First-principles data

According to r2SCAN on r2SCAN+rVV10 geometries, a surface Hf atom (bonded to 6 O, and to Br of the adsorbate; 1.3 Å below the adsorbate-free surface's top heavy atom; one of 4 alike) beside reacted SiBr4 (split into Br3Si (on Hf and O) and Br (on Hf)) on clean (-111)-oriented monoclinic HfO$_2$ surface (coverage 0.76 per nm²) (remark: other products may be lower) has a Q$_{Bader}$ of Hf (ground state) of 2.60 e, a final-state partial charge on Hf from Bader analysis, including the charge of the core hole of 2.70 e and a spread of initial-state Hf 4f7/2 binding-energy shifts over like sites (maximum minus minimum) of 0.54 eV.